Computed values

formula  space group  case  functional  remark  result  experimental value
polar orthorhombic (Pca21) Hf0.5Zr0.5O2 with Sr on 3.12% of the cation sites, compensating vacancies on 1.56% of the O sites and uncompensated vacancies on 1.56% of the O sites  -  stress-free, one quasi-random Zr16Hf15SrO62 cell  r2SCAN+rVV10  not checked against measurements  cell parameter a 5.243 Å; cell length b 5.052 Å; c-axis lattice constant 5.090 Å  -
layered hexagonal (held flat) Zn0.67Mg0.33O with Al on 4.17% of the cation sites and compensating vacancies on 2.08% of the cation sites  -  stress-free, one quasi-random Zn29Mg16Al2O48 cell  r2SCAN+rVV10  not checked against measurements  cell parameter a 3.430 Å; c-axis lattice constant 4.313 Å  -
rock salt AlN with Sr on 4.17% of the cation sites and Ge on 4.17% of the cation sites  -  stress-free, one quasi-random Al44Sr2Ge2N48 cell  r2SCAN+rVV10  not checked against measurements  cell parameter a 4.105 Å  -
anatase polymorph of TiO2 with 2 Y and 1 Mo incorporated substitutionally at Ti sites for every 16 formula units  -  lowest arrangement found, stress-free, space group P1, the ideal anatase cell's axes a ≤ b  DFT-LDA  not checked against measurements  lattice parameter along the a axis 3.771 Å; unit-cell dimension b 3.794 Å; c lattice parameter 9.853 Å; formula-unit volume 35.24 Å³; max. cell-angle deviation from 90° 0.3 degrees  -
cubic RuSi  Pm-3m  under a constant hydrostatic pressure of 8 GPa  GGA-PBEsol  -  unit-cell edge length a 2.885 Å  RuSi (α, CsCl type, Pm-3m) at ambient pressure: a = 2.9 Å
polar o-Hf0.5Zr0.5O2 co-doped on the cation sublattice with Mg (3.12%) and Ta (6.25%)  -  stress-free, one quasi-random Zr15Hf14Ta2MgO64 cell  r2SCAN+rVV10  not checked against measurements  cell parameter a 5.242 Å; cell length b 5.024 Å; c-axis lattice constant 5.053 Å  -
rs-Al0.67Sc0.33N doped with 4.17 cation% Si and 4.17 anion% C  -  stress-free, one quasi-random Al30Sc16Si2C2N46 cell  GGA-PBEsol  not checked against measurements  cell parameter a 4.212 Å  -
zinc blende Al0.75Sc0.25N with Mg on 8.33% of the cation sites and Si on 8.33% of the cation sites  -  stress-free, one quasi-random Al28Sc12Si4Mg4N48 cell  r2SCAN+rVV10  not checked against measurements  cell parameter a 4.498 Å  -